DFT results

According to LAK on r2SCAN geometries, an O atom (bonded to 3 In and 1 Zn; 2.61 Å from the defect) at an O vacancy holding one H (charge -1; as H on metal; the missing O was bonded to 4 In; nearest metals In at 2.2 Å, In at 2.3 Å, In at 2.5 Å, In at 2.6 Å and Ga at 3.5 Å) in amorphous In-Ga-Zn oxide (In:Ga:Zn = 3:1:1) (remark: such values missed their lab check; a learned potential made the glass; it may ionize in a larger cell; metals trap two of the electrons, and in HSE06 such forms are almost never as stable as charge +1) has a quadrupole coupling C_Q of ¹⁷O of 2.53 MHz. At the LAK on r2SCAN geometries level, an O atom (bonded to 2 Ga and 1 Zn at 1.82 to 1.93 Å) in non-crystalline Ga-Zn oxide of metal composition Ga:Zn = 2:1 (defect-free, quenched sample 6) (remark: such values missed their lab check; a learned potential made the glass) shows a quadrupole coupling C_Q of ¹⁷O of 3.33 MHz. According to HSE06 on r2SCAN geometries, an O atom (bonded to 1 In and 2 Ga; 3.42 Å from the defect) at an O vacancy (charge 0; the missing O was bonded to 2 In and 1 Ga; nearest metals In at 1.8 Å, Ga at 1.8 Å, In at 2.5 Å, Ga at 3.6 Å and Ga at 3.6 Å) in amorphous In-Ga oxide (In:Ga = 1:2) (remark: such values missed their lab check; a learned potential made the glass) has a quadrupole coupling C_Q of ¹⁷O of 4.36 MHz. At the HSE06 on r2SCAN geometries level, an O atom (bonded to 4 Zn; 2.95 Å from the defect) at an O vacancy holding one H (charge +1; as H on metal; the missing O was bonded to 2 In and 2 Zn; nearest metals Zn at 1.9 Å, In at 2.2 Å, In at 2.4 Å, Zn at 2.7 Å and Zn at 3.6 Å) in non-crystalline In-Zn oxide of metal composition In:Zn = 1:5 (remark: such values missed their lab check; a learned potential made the glass) shows a quadrupole coupling C_Q of ¹⁷O of -1.87 MHz. At the r2SCAN with semicore states level, an O atom (bonded to 3 Ga at 1.81 to 2.23 Å) in non-crystalline Ga-Zn oxide of metal composition Ga:Zn = 5:1 (defect-free, quenched sample 6) (remark: such values missed their lab check; a learned potential made the glass) shows a quadrupole coupling C_Q of ¹⁷O of 5.35 MHz. At the r2SCAN with semicore states level, an O atom (bonded to 3 In at 2.05 to 2.15 Å) in amorphous form of In2O3 (defect-free, quenched sample 6) (remark: such values missed their lab check; a learned potential made the glass) shows a quadrupole coupling C_Q of ¹⁷O of 5.07 MHz. At the r2SCAN meta-GGA level, an O atom (bonded to 3 Ga; 3.20 Å from the defect) at interstitial H (charge +1; as a hydroxyl; nearest metals Ga at 2.5 Å, Ga at 2.5 Å, Ga at 3.3 Å, Zn at 3.4 Å and Ga at 3.5 Å) in In-Ga-Zn oxide (amorphous, 1:3:2 metal atomic ratio) (remark: such values missed their lab check; a learned potential made the glass) shows a quadrupole coupling C_Q of ¹⁷O of 5.88 MHz and a field-gradient asymmetry η of 0.29. At the HSE06 on r2SCAN geometries level, an O atom (bonded to 1 In, 1 Ga and 2 Zn; 3.26 Å from the defect) at an O vacancy holding two H (charge 0; as two H on metals; the missing O was bonded to 2 In, 1 Ga and 1 Zn; nearest metals Zn at 1.7 Å, Ga at 2.0 Å, In at 2.8 Å, In at 2.8 Å and In at 3.2 Å) in In-Ga-Zn oxide (amorphous, 3:2:1 metal atomic ratio) (remark: such values missed their lab check; a learned potential made the glass; includes a lasting rearrangement of the glass) shows a quadrupole coupling C_Q of ¹⁷O of 2.28 MHz. At the HSE06 on r2SCAN geometries level, an O atom (bonded to 2 In and 1 Zn; 3.01 Å from the defect) at interstitial H (charge -1; as H on metal; nearest metals Zn at 1.6 Å, In at 1.9 Å, In at 3.1 Å, In at 3.3 Å and Zn at 3.5 Å) in amorphous In-Ga-Zn oxide (In:Ga:Zn = 2:1:3) (remark: such values missed their lab check; a learned potential made the glass; usually not the lowest form at this charge) shows a quadrupole coupling C_Q of ¹⁷O of 4.92 MHz. At the LAK on r2SCAN geometries level, an O atom (bonded to 1 In and 2 Ga at 1.82 to 2.38 Å) in non-crystalline In-Ga oxide of metal composition In:Ga = 1:5 (defect-free, quenched sample 4) (remark: such values missed their lab check; a learned potential made the glass) shows a quadrupole coupling C_Q of ¹⁷O of -4.55 MHz. At the HSE06 on r2SCAN geometries level, an O atom (bonded to 4 In; 2.37 Å from the defect) at interstitial H (charge +1; as a hydroxyl; nearest metals In at 2.5 Å, Ga at 2.6 Å, In at 2.6 Å, Ga at 2.8 Å and In at 2.8 Å) in non-crystalline In-Ga oxide of metal composition In:Ga = 2:1 (remark: such values missed their lab check; a learned potential made the glass; the sign means little, as η is near 1) shows a quadrupole coupling C_Q of ¹⁷O of 2.32 MHz. At the LAK on r2SCAN geometries level, an O atom (bonded to 3 In and 1 Zn; 3.84 Å from the defect) at interstitial H (charge -1; as a hydroxyl; nearest metals Zn at 2.4 Å, Zn at 2.4 Å, Zn at 2.4 Å, Ga at 2.6 Å and In at 2.7 Å) in In-Ga-Zn oxide (amorphous, 5:1:6 metal atomic ratio) (remark: such values missed their lab check; a learned potential made the glass; it may ionize in a larger cell; metals trap two of the electrons, and in HSE06 such forms are almost never as stable as charge +1; includes a lasting rearrangement of the glass; the sign means little, as η is near 1) shows a quadrupole coupling C_Q of ¹⁷O of 1.96 MHz. According to r2SCAN meta-GGA, an O atom (bonded to 1 Ga and 2 Zn; 3.57 Å from the defect) at interstitial H (charge +1; as a hydroxyl; nearest metals Zn at 2.4 Å, Ga at 2.4 Å, Zn at 2.4 Å, Ga at 2.6 Å and Zn at 3.0 Å) in non-crystalline Ga-Zn oxide of metal composition Ga:Zn = 1:1 (remark: such values missed their lab check; a learned potential made the glass) has a quadrupole coupling C_Q of ¹⁷O of 5.23 MHz and a field-gradient asymmetry η of 0.74. At the r2SCAN meta-GGA level, an O atom (bonded to 2 In and 2 Zn; 3.50 Å from the defect) at interstitial H (charge -1; as a hydroxyl; nearest metals In at 2.2 Å, Zn at 2.3 Å, Zn at 2.3 Å, Zn at 2.5 Å and Zn at 2.8 Å) in non-crystalline In-Zn oxide of metal composition In:Zn = 1:1 (remark: such values missed their lab check; a learned potential made the glass; it may ionize in a larger cell; metals trap two of the electrons, and in HSE06 such forms are almost never as stable as charge +1) shows a quadrupole coupling C_Q of ¹⁷O of -3.15 MHz and a field-gradient asymmetry η of 0.48. At the LAK on r2SCAN geometries level, an O atom (bonded to 2 In and 2 Zn; 3.28 Å from the defect) at an O vacancy (charge +2; the missing O was bonded to 2 In and 1 Ga; nearest metals In at 1.4 Å, In at 2.5 Å, Zn at 2.9 Å, Ga at 3.0 Å and Zn at 3.3 Å) in In-Ga-Zn oxide (amorphous, 5:1:3 metal atomic ratio) (remark: such values missed their lab check; a learned potential made the glass; includes a lasting rearrangement of the glass) shows a quadrupole coupling C_Q of ¹⁷O of -2.31 MHz. According to HSE06 on r2SCAN geometries, an O atom (bonded to 4 In; 3.55 Å from the defect) (the higher in coupling of 2 such) at interstitial H (charge +1; as a hydroxyl; nearest metals In at 2.4 Å, In at 2.4 Å, In at 2.8 Å, In at 2.9 Å and In at 2.9 Å) in non-crystalline In-Ga oxide of metal composition In:Ga = 3:1 (remark: such values missed their lab check; a learned potential made the glass) has a quadrupole coupling C_Q of ¹⁷O of -1.55 MHz. At the r2SCAN meta-GGA level, an O atom (bonded to 2 In, 1 Ga and 1 Zn; to 1 In, 1 Ga and 1 Zn without the defect; 2.66 Å from the defect) at an O vacancy holding one H (charge -1; as H on metal; the missing O was bonded to 2 In and 1 Ga; nearest metals Ga at 1.6 Å, In at 1.6 Å, In at 2.8 Å, Ga at 3.2 Å and Zn at 3.5 Å) in In-Ga-Zn oxide (amorphous, 2:1:2 metal atomic ratio) (remark: such values missed their lab check; a learned potential made the glass; it may ionize in a larger cell; metals trap two of the electrons, and in HSE06 such forms are almost never as stable as charge +1) shows a quadrupole coupling C_Q of ¹⁷O of 1.14 MHz and a field-gradient asymmetry η of 0.58. According to r2SCAN meta-GGA, an O atom (bonded to 1 In and 2 Ga; 3.63 Å from the defect) at an O vacancy with one H 2.4 Å away (charge -1; as H on metal; the missing O was bonded to 2 Ga and 1 Zn; the metals nearest to the vacant site are Zn at 1.4 Å, Ga at 1.4 Å, Ga at 2.0 Å, Zn at 3.4 Å and Zn at 3.7 Å) in a-InGaZnO4 obtained at a quenching rate of 3 K ps⁻¹ (remark: such values missed their lab check; a learned potential made the glass; it may ionize in a larger cell; metals trap two of the electrons, and in HSE06 such forms are almost never as stable as charge +1) has a quadrupole coupling C_Q of ¹⁷O of 5.25 MHz and a field-gradient asymmetry η of 0.45. At the r2SCAN meta-GGA level, an O atom (bonded to 4 Zn; 3.54 Å from the defect) at interstitial H (charge -1; as a hydroxyl; nearest metals Zn at 2.5 Å, Zn at 2.5 Å, Zn at 2.6 Å, Zn at 2.6 Å and Zn at 2.9 Å) in non-crystalline Ga-Zn oxide of metal composition Ga:Zn = 1:5 (remark: such values missed their lab check; a learned potential made the glass; it may ionize in a larger cell; metals trap two of the electrons, and in HSE06 such forms are almost never as stable as charge +1; includes a lasting rearrangement of the glass) shows a quadrupole coupling C_Q of ¹⁷O of 3.06 MHz and a field-gradient asymmetry η of 0.45. According to HSE06 on r2SCAN geometries, an O atom (bonded to 2 In and 1 Ga; 2.98 Å from the defect) at an O vacancy with one H 3.0 Å away (charge +1; as H on metal; the missing O was bonded to 2 In and 2 Ga; the metals nearest to the vacant site are In at 2.2 Å, Ga at 2.4 Å, Ga at 2.4 Å, In at 2.8 Å and Ga at 3.4 Å) in non-crystalline In-Ga oxide of metal composition In:Ga = 1:1 (remark: such values missed their lab check; a learned potential made the glass) has a quadrupole coupling C_Q of ¹⁷O of -4.77 MHz. At the r2SCAN meta-GGA level, an O atom (bonded to 3 In; 3.29 Å from the defect) at two interstitial H from a split H2 (charge 0; as one H on metal and a hydroxyl; the metals nearest to either H are In at 1.8 Å, Zn at 2.3 Å, In at 2.6 Å, In at 2.8 Å and In at 3.2 Å) in non-crystalline In-Zn oxide of metal composition In:Zn = 5:1 (remark: such values missed their lab check; a learned potential made the glass; the sign means little, as η is near 1) shows a quadrupole coupling C_Q of ¹⁷O of -5.25 MHz and a field-gradient asymmetry η of 0.98. At the LAK on r2SCAN geometries level, an O atom (bonded to 2 In, 1 Ga and 1 Zn; to 2 In and 1 Ga without the defect; 3.91 Å from the defect) at interstitial H (charge -1; as a hydroxyl; nearest metals Zn at 2.4 Å, Ga at 2.6 Å, In at 2.7 Å, In at 2.8 Å and Ga at 3.0 Å) in In-Ga-Zn oxide (amorphous, 2:3:1 metal atomic ratio) (remark: such values missed their lab check; a learned potential made the glass; it may ionize in a larger cell; metals trap two of the electrons, and in HSE06 such forms are almost never as stable as charge +1) shows a quadrupole coupling C_Q of ¹⁷O of -3.05 MHz. At the LAK on r2SCAN geometries level, an O atom (bonded to 1 In, 1 Ga and 2 Zn; 2.84 Å from the defect) at interstitial H (charge -1; as H on metal; nearest metals Zn at 1.7 Å, Ga at 1.9 Å, Zn at 2.4 Å, Ga at 2.5 Å and In at 3.4 Å) in amorphous In-Ga-Zn oxide (In:Ga:Zn = 1:2:1) (remark: such values missed their lab check; a learned potential made the glass; usually not the lowest form at this charge) shows a quadrupole coupling C_Q of ¹⁷O of 3.36 MHz. At the LAK on r2SCAN geometries level, an O atom (bonded to 3 Ga; 3.18 Å from the defect) at interstitial H (charge -1; as a hydroxyl; nearest metals Ga at 2.5 Å, Ga at 2.6 Å, In at 2.8 Å, Ga at 2.8 Å and Ga at 3.6 Å) in In-Ga-Zn oxide (amorphous, 1:4:1 metal atomic ratio) (remark: such values missed their lab check; a learned potential made the glass; metals trap two of the electrons, and in HSE06 such forms are almost never as stable as charge +1) shows a quadrupole coupling C_Q of ¹⁷O of 4.46 MHz. At the r2SCAN meta-GGA level, an O atom (bonded to 3 In and 1 Zn; 2.44 Å from the defect) at an O vacancy (charge 0; the missing O was bonded to 1 In and 3 Zn; nearest metals Zn at 1.5 Å, Zn at 1.7 Å, Zn at 1.8 Å, In at 2.8 Å and In at 2.9 Å) in amorphous In-Zn oxide (In:Zn = 1:2) (remark: such values missed their lab check; a learned potential made the glass; the sign means little, as η is near 1) shows a quadrupole coupling C_Q of ¹⁷O of 2.65 MHz and a field-gradient asymmetry η of 0.95. According to HSE06 on r2SCAN geometries, an O atom (bonded to 2 In and 1 Ga; 3.08 Å from the defect) at an O vacancy holding one H (charge +1; as H on metal; the missing O was bonded to 3 In; nearest metals In at 2.1 Å, In at 2.3 Å, In at 2.5 Å, In at 3.1 Å and In at 3.2 Å) in amorphous In-Ga-Zn oxide (In:Ga:Zn = 4:1:1) (remark: such values missed their lab check; a learned potential made the glass) has a quadrupole coupling C_Q of ¹⁷O of 6.33 MHz.